interface between hcp Ti(0001) and hcp Ru(0001), mean of 3 small samples, listed from the bottom up, matched at 13:16 surface cells, strained by up to 1.1%, each crystal's close-packed rows turned from the last one's by 14°, with about 50% of the atoms exchanged at random between the two interfacial planes by r²SCAN + Landauer transport (remark: this method missed its lab check on sharp joins of pure metals; the mixing is imposed, and needn't be stable; may not be converged; its magnetic state is unsure) -> specific resistance 2.35 fΩ m²
O-site vacancy in amorphous quaternary In–Ga–Zn–O, In:Ga:Zn = 1:2:1, 171-atom sample no. 7 by r²SCAN (remark: a learned potential made the glass; not checked against measurements) -> long-range migration barrier from the deepest site (charge +2) 1.80 eV
Pr-doped polar orthorhombic HfO2 (Pca2₁) with Pr on 12.5% of cation sites and charge-compensating vacancies on 3.12% of O sites, stress-free, one quasi-random Hf28Pr4O62 cell by r²SCAN+rVV10 (remark: the polar phase is strongly distorted) -> mean Bader charge of Pr 2.22 e, mean Bader charge of Hf 2.72 e, mean Bader charge of O -1.37 e
amorphous InGaZnO4 quenched at 270 K/ps, Zn atom (bonded to 4 O; 3.62 Å from the defect) at an O vacancy (charge +2; the missing O was bonded to 2 In and 1 Zn; nearest metals Zn at 2.0 Å, In at 2.0 Å, In at 2.6 Å, Ga at 3.1 Å and Ga at 3.2 Å) by r²SCAN (remark: not checked against measurements; a learned potential made the glass; without the cell's charged background, about 0.2 eV higher per unit of positive charge; with the core hole its sign may differ) -> initial-state Zn 1s binding-energy shift (relative to its element's mean in the defect-free film) 0.14 eV, initial-state Zn 1s binding-energy shift (relative to the same atom without the defect) 0.33 eV
Co in Fm-3m, cleavage on the (100) plane, cut between atomic planes 1.73 Å apart by PBEsol -> largest atomic magnetic moment (at a rigid opening of 0.15 Å) 1.70 μB, largest atomic magnetic moment (at a rigid opening of 0.3 Å) 1.74 μB, largest atomic magnetic moment (at a rigid opening of 0.45 Å) 1.78 μB, largest atomic magnetic moment (at a rigid opening of 0.6 Å) 1.80 μB, largest atomic magnetic moment (at a rigid opening of 0.64 Å) 1.81 μB, largest atomic magnetic moment (at a rigid opening of 0.8 Å) 1.83 μB
cubic boron arsenide in F-43m, #216, molybdenum incorporated on the boron sublattice (Mo(B)), charge -1, no free-carrier scattering, 1e20 defects/cm³ by HSE06 (partly with r²SCAN force constants) + T-matrix and Boltzmann transport (remark: the same calculation in r2SCAN missed its lab check on dopants that give free carriers; from a small supercell, whose images affect the defect strongly) -> reduction of the lattice thermal conductivity at 300 K 92 %, added thermal resistivity at 300 K 6.9 m K/kW
EtI adsorbed on bare W(110), coverage 0.88 per nm², reacted: split into C2H5 (on W) and I (on W), 1 I-C bond opened by r²SCAN+rVV10 (remark: this method missed its lab check; other products may be lower) -> reactive adsorption energy from the gas (negative if exothermic) -3.69 eV
gas-phase reaction GeH2Me2 → GeHMe2 + H by a collision-limit estimate on PBE0-D3(BJ) (remark: not checked against measurements) -> log10 of an upper bound on the high-pressure rate constant in s⁻¹ (200 °C) -20.8, log10 of an upper bound on the high-pressure rate constant in s⁻¹ (300 °C) -14.1, log10 of an upper bound on the high-pressure rate constant in s⁻¹ (400 °C) -9.5
pristine wurtzite ZnO(10-10), etch step *OH + *OH → *O + H2O(g) (H2O forming from OH and a neighbouring OH; once the site has reacted with 2 HCl), 1.34 nm² cell by RPBE//r²SCAN+rVV10 (remark: not checked against measurements; a better way to the gas may need less; the initial surface may have a lower form) -> overall barrier (largest rise from any state to a later one, desorption included) 1.72 eV
elementary step AlClF* → AlCl* + F* at the Al/Rh-terminated (110) surface of RhAl by RPBE//rev-vdW-DF2 (remark: this method puts whole depositions too far uphill) -> reaction energy (each species adsorbed separately) 0.57 eV
amorphous SiO2 surface with an OH density of 4.1 nm⁻², reaction O-H* + HfCp(NMe2)3 → O-Hf(C5H5)(NMe2)2* + HNMe2 (HfCp(NMe2)3 = (cyclopentadienyl)tris(dimethylamido)hafnium) at a full inhibitor layer of pivalic acid (bound by tBuCOOH + OH* → C5H9O2* + H2O; 2.8 per nm²), less one molecule per cell,, 1.45 nm² cell, gas at 10 Pa by transition-state theory on rev-vdW-DF2//r²SCAN+rVV10 (remark: not checked against measurements; an unconfirmed saddle; one patch of a glass that a learned potential made; the slab has a lower form; with estimated vibrations) -> Arrhenius activation energy of the reaction from the adsorbed state (250 °C) 0.90 eV, log10 of the rate constant of the reaction from the adsorbed state in s⁻¹ (250 °C) 1.9, log10 of the reverse rate constant in s⁻¹ (250 °C) 12.5, log10 of the reaction probability per collision (250 °C) -9.5
homogeneous gas reaction in which Mo(CO)5 oxidatively adds CH4 to afford MoH(CH3)(CO)5 by ωB97M-V//ωB97X-D3(BJ) -> Eckart tunneling factor at the highest transition state (100 °C) 1.2, Eckart tunneling factor at the highest transition state (200 °C) 1.1, Eckart tunneling factor at the highest transition state (300 °C) 1.1, Eckart tunneling factor at the highest transition state (400 °C) 1.1
gaseous NbMe5⁺, doublet, cation of: pentamethylniobium by ωB97X-D3(BJ) -> Hirshfeld charge on the Nb atom 0.94 e, least positive Hirshfeld charge on one methyl ligand -0.03 e, most positive Hirshfeld charge on one methyl ligand 0.16 e, Hirshfeld spin population on the Nb atom 0.06, lowest Hirshfeld spin population on one methyl ligand 0.02, highest Hirshfeld spin population on one methyl ligand 0.82
rutile TiO2 in P42/mnm, vacancy of O, charge +1, spin 1/2, about Cs symmetry, nucleus: O with 3 Ti at 1.87 to 1.99 Å, 1.99 Å from the atom with the most spin by DD-PBE0 on HSE06 geometries (remark: the defect's images may have set the spin's place; its structure isn't quite that of the measured centre) -> isotropic ¹⁷O hyperfine coupling a 6.11 MHz, axial ¹⁷O hyperfine coupling b (A∥ = a + 2b) -3.02 MHz, net spin on the atom (in its Voronoi cell) 0.016 electrons
adsorbate-free Mo(110) paired with AlN(0001) bearing one NH2 or NH3 on each surface Al atom in a 3:1 ratio, initial uptake of MoO2Cl2 with no inhibitor, precursor at 10 Pa by transition-state theory on optB88-vdW//r²SCAN+rVV10 (no better than guessing on published processes) (remark: r2SCAN+rVV10 missed its lab check on sticking probabilities; first steps on ideal surfaces, not a film's selectivity; the limits are for a further step that takes 1 s or no time; this approach missed its lab check on selectivity; uptake on AlN is rough; uptake on Mo(110) may be too high) -> lower limit of log10 of the uptake rate on Mo(110) over that on AlN (250 °C) 3.0, lower limit of log10 of the uptake rate on Mo(110) over that on AlN (400 °C) 3.7, lower limit of log10 of the uptake rate on Mo(110) over that on AlN (550 °C) 4.0, upper limit of log10 of the uptake rate on Mo(110) over that on AlN (250 °C) 6.0, upper limit of log10 of the uptake rate on Mo(110) over that on AlN (400 °C) 5.9, upper limit of log10 of the uptake rate on Mo(110) over that on AlN (550 °C) 5.9
OH-terminated α-Al2O3(0001) with a bridging-OH coverage of 15.3 per nm², reaction O-H* + O-ZnEt* → (O)2Zn* + C2H6 (later ligand exchange; following O-H* + ZnEt2 → O-ZnEt* + C2H6; the grafted Zn is bonded to one O and two OH of the surface), 1.37 nm² cell by transition-state theory on RPBE//r²SCAN+rVV10 (remark: r2SCAN+rVV10 missed its lab check on barriers) -> log10 of the rate constant of crossing the barrier in s⁻¹ (100 °C) -8.5, log10 of the rate constant of crossing the barrier in s⁻¹ (200 °C) -4.1, log10 of the rate constant of crossing the barrier in s⁻¹ (300 °C) -1.1, log10 of the rate constant of crossing the barrier in s⁻¹ (400 °C) 1.0
reaction Al(C2H5)3Cl* + TiCpCl2* → Ti(C2H5)CpCl2* + Al(C2H5)2Cl* on Al-terminated γ-TiAl(110) by r²SCAN+rVV10//rev-vdW-DF2 (remark: the same calculation in rev-vdW-DF2 missed its lab check; the energy of spin polarization is rev-vdW-DF2's; a lower path, on which other bonds change too, may exist; only an estimate, as no saddle converged; the slab's lower magnetic state isn't used; further bonds break past the saddle) -> activation barrier from the separately adsorbed reactants 1.58 eV
gas-phase reaction MoCp2Cl2 → MoCp2Cl + Cl by r²SCAN-D4//PBE0-D3(BJ) (remark: not checked against measurements) -> reaction enthalpy at 298 K 288.5 kJ/mol
gaseous SiCl(OMe)2, name: chlorodimethoxosilicon by ωB97X-D3(BJ) -> Hirshfeld charge on the Si atom 0.40 e, Hirshfeld charge on the Cl atom -0.14 e, Hirshfeld charge on each methoxo ligand -0.13 e, Hirshfeld spin population on the Si atom 0.68, Hirshfeld spin population on the Cl atom 0.12, Hirshfeld spin population on each methoxo ligand 0.1
isolated neutral Tl–Tl diatomic system, lowest electronic state found, relative to the separate atoms by scalar-relativistic ωB97M-V (remark: not checked against measurements) -> interaction energy (1 Å apart) 416.7 eV, interaction energy (1.1 Å apart) 269.5 eV
amorphous SiOCN with 11 at.% H (Si40O40N18C10H14 model), reaction Si-C + H2O → Si-OH + H-C of one molecule with one Si-C bond, at one 1.88 Å bond picked as typical, with the attacked Si bonded to 2 O, 1 N and 1 C, and the leaving C to 2 H and 2 Si at angles of 106°, 106° and 129° to the bond by r²SCAN+rVV10 (remark: the glass is a bond-switching model) -> zero-point correction to the energy of the molecule beside the bond before it reacts (relative to the free gas and the empty glass) 0.08 eV, zero-point correction to the transition-state energy (relative to the free gas and the empty glass) -0.02 eV, zero-point correction to the reaction energy (from the free gas and the empty glass) 0.16 eV
In-Zn-O in the amorphous phase (In:Zn at. ratio 1:3), O atom (bonded to 1 In and 3 Zn; 2.73 Å from the defect) (the lower in coupling of 2 such) at an O vacancy holding two H (charge 0; as two H on metals; the missing O was bonded to 2 In and 2 Zn; nearest metals Zn at 1.9 Å, Zn at 2.3 Å, In at 2.4 Å, In at 2.6 Å and Zn at 2.7 Å) by HSE06 on r²SCAN geometries (remark: such values missed their lab check; a learned potential made the glass; includes a lasting rearrangement of the glass) -> quadrupole coupling C_Q of ¹⁷O -2.90 MHz
Al0.25Ga0.75N grown pseudomorphically on GaN(0001), interstitial H (charge +1; 5.4 Å into the GaN from the interface at the N face (000-1) of GaN; nearest its centre are H at 0.0 Å, N at 1.0 Å and Ga at 2.0 Å) in a stack by PBEsol on HSE06 geometries (remark: atoms' shifts narrowly missed their lab check; one small model of the interface; the alloy is an ordered stand-in) -> initial-state N 1s binding-energy shift caused by the defect (mean over 4 atoms 3.3 Å from the defect's centre) 0.32 eV, initial-state Ga 2p binding-energy shift caused by the defect (mean over 2 atoms 3.4 Å from the defect's centre) 0.33 eV
an isolated pair of neutral Si and Ag atoms, lowest electronic state found, relative to the separate atoms by scalar-relativistic Hartree-Fock (remark: not checked against measurements) -> interaction energy (1.1 Å apart) 64.41 eV, interaction energy (1.2 Å apart) 40.69 eV, interaction energy (1.3 Å apart) 26.14 eV, interaction energy (1.4 Å apart) 16.98 eV, interaction energy (1.5 Å apart) 11.07 eV, interaction energy (1.6 Å apart) 7.158 eV
perovskite CaTiO3 with 1 Hf for Ti in 8 formula units, stress-free, space group P1 by r²SCAN+rVV10 (remark: not checked against measurements) -> mean bond length of Ca 2.458 Å, shortest bond of Ca 2.293 Å, effective coordination number of Ca 7.4, largest displacement of Ca from its ideal site 0.29 Å, mean bond length of Ti 1.954 Å, shortest bond of Ti 1.890 Å
reaction Pt(MeCp)(CH3)* → Pt(MeCp)* + CH3* on Si-terminated PtSi(011) (axes b < a < c) by r²SCAN+rVV10//rev-vdW-DF2 (remark: this method puts whole depositions too far uphill) -> reaction energy (each species adsorbed separately) -1.41 eV
gas-phase dissociation V(SiH3)Cl3⁺ (rearranged) → VCl3 + SiH3⁺ by ωB97M-V//ωB97X-D3(BJ) (remark: not checked against measurements) -> dissociation energy at 0 K 1.94 eV
SiBr4 adsorbed on TiN(111) with a full monolayer of NH at the next N lattice sites, coverage 1.08 per nm², intact by vdW-DF2 (remark: not checked against measurements; an idealized termination) -> adsorption energy (negative if bound) -0.57 eV
F interstitial in amorphous In-Ga-Zn-O (In:Ga:Zn = 1:4:1), Fermi level at the conduction band minimum, against ½F2 by HISS (remark: a learned potential made the glass; not checked against measurements) -> standard deviation over sites of the formation energy (charge -1) 0.37 eV
replacement of H2O in [RuF3(H2O)3] by F⁻ to form [RuF4(H2O)2]⁻ in aqueous solution by LC-ωPBE-D3(BJ)/SMD//B3LYP-D4 with no outer waters (remark: the same calculation in ωB97M-V/SMD missed its lab check; the method's mean absolute error on like measurements is 8.8 log units) -> log10 of the binding constant at 25 °C 11.8
gaseous SiFClI⁺, cation of: chlorofluoroiodosilyl radical by ωB97M-V//ωB97X-D3(BJ) -> ground-state spin multiplicity 1
zinc and titanium co-doped AlN, hexagonal BN-like polymorph with planarity enforced, 12.5% and 12.5% of cation sites respectively, stress-free, one quasi-random Al36Zn6Ti6N48 cell by HSE06 on r²SCAN+rVV10 geometries (remark: not checked against measurements) -> energy relative to the wurtzite phase 155.8 meV per formula unit